Compound; Symmetry; System; Method; Remark; Total spin moment ms of the cell [μB]; Maximum site-projected spin moment [μB]
ordered Mg0.5Zn0.5O; P4/mmm; Cu substituting for Zn (CuZn), under -1.5% of biaxial strain in the (001) plane, 1 in 8; PBEsol; -; 1; 0.552
La2O3; P6/mmm; neutral O vacancy, under +2% of biaxial strain in the (0001) plane, 30-atom cell; PBEsol; doubtful: the moment doesn't fit the electron count, so bands are partly filled on this k-mesh; 0.877; 0.060
InGaS3; Cm; Ti substituting for Ga, 25% Ti; revPBE; -; 1; 0.828
3C-SiC; -; B substituting for C (BC), 1 in 27; r2SCAN; doubtful: the moment doesn't fit the electron count, so bands are partly filled on this k-mesh; 0.790; 0.142
Li4SrSe2Br2; P4/mmm; Sb substituting for Se (SbSe), 1 in 8; PBEsol; -; 1; 0.266
ScGa2N3; P3m1; neutral Li interstitial (Li_i), 48-atom cell; WC; doubtful: the moment doesn't fit the electron count, so bands are partly filled on this k-mesh; 0.875; 0.163
Hf3TiO8; Fmm2; Ta substituting for Hf (4-fold site), 1 in 6; RPBE; -; 1; 0.417
ordered Sn0.2Si0.8C; Cm; B substituting for C (BC) (site 3 of 5), 1 in 15; PBE0; doubtful; 0.000; 0.000